Calculations on the ligand redistribution TaH(CH3O)4(g) + BH3(g) → TaH2(CH3O)3(g) + BH2OCH3(g) with ωB97X-D3(BJ) yield a Ta-O distance (reacting bond in the first reactant) of 1.91 Å, a Ta-O Mayer bond order (reacting bond in the first reactant) of 1.06, a Hirshfeld charge on the Ta in the first reactant of 0.78 e, a B-H distance (reacting bond in the second reactant) of 1.20 Å, a B-H Mayer bond order (reacting bond in the second reactant) of 0.98 and a Hirshfeld charge on the B in the second reactant of 0.18 e.
With B3LYP-D4/C-PCM, we obtain for the second reaction intermediate of Ta-O bond breaking in the wet etching of Ta2O5 by aqueous HF2⁻ (cluster model TaO(OH)2-OTaO(OH)2) (no further explicit waters, etchant at 1 mol/L, a path on which the metal first binds the new group; at this point: with the bond whole and a new group other than water on the metal) a Ta-O distance (bond to the leaving group) of 2.019 Å.
With ωB97X-D3(BJ), we obtain for the transition state of the gas-phase ligand exchange Ta(CH3O)5 + Si2H6 → TaH(CH3O)4 + CH3OSiH2SiH3 (singlet path) a Ta-O distance (breaking bond) of 2.11 Å, a Ta-O Mayer bond order (breaking bond) of 0.49, a Si-H distance (breaking bond) of 1.61 Å, a Si-H Mayer bond order (breaking bond) of 0.56, a Ta-H distance (forming bond) of 2.01 Å and a Ta-H Mayer bond order (forming bond) of 0.35.